Calculated properties

According to r2SCAN, CuNiSe2 (space group P-3m1) has a shear modulus μ of 21 GPa and a Young's modulus E of 59 GPa.
At the Meep, on r²SCAN with the gap of HSE06 level, KO6Sb2Ta (space group Pa-3) shows an extinction ratio of the wire-grid polarizer at 193 nm of 37.4 dB and a TM transmittance of the wire grid at 193 nm of 28 %.